PBEsol gives tantalum niobium vanadium nitride (Ta2Nb3VN6) (P3m1) (P3m1 atomic arrangement with 5% mixed pairs) an energy per atom referenced to the P3m1-ordered phase with 10% unlike pairs of 0.807 meV/atom.